Calculated properties

- VPtPd₂Si₄ [#6]: DFT (PBE) mean atomic volume 14.8 A^3/atom
- ZrSnHf₂Si₄O₁₆ [#71], -3.6% isotropic strain within the (001) plane: DFT (PBE) mean atomic volume 9.9 A^3/atom
- Cr4MnFeB4 [P4/m], +0.75% uniaxial strain along [001]: CHGNet 0.3.0 (machine-learned potential) mean atomic volume 8.8 A^3/atom
- SbBP2 [P3m1]: DFT (PBE) minimum optical phonon frequency ω_min at the Γ point (imaginary modes negative) 72.44 cm^-1